First-principles data

r2SCAN+rVV10 run on C6H12N2O8S3Zn (P21) finished: C44 = 13.0 GPa, C55 = 8.5 GPa, C66 = 11.4 GPa, C15 = -1.6 GPa, C25 = 1.0 GPa, C35 = 0.5 GPa
DFT-r2SCAN run on Cu2SiSe3 (Imm2) finished: C11 = 107 GPa, C12 = 38.7 GPa, C13 = 63.2 GPa, C22 = 126 GPa, C23 = 55.7 GPa, C33 = 97.7 GPa
DFT-r2SCAN run on LaZr2F11 (Ibam) finished: C44 = 41.1 GPa, C55 = 46.7 GPa, C66 = 60.0 GPa
DFT-r2SCAN run on Ba2MgAg4Ge3 (P-4m2) finished: C11 = 100 GPa, C12 = 21.7 GPa, C13 = 46.6 GPa, C33 = 78.6 GPa, C44 = 29.4 GPa, C66 = 18.1 GPa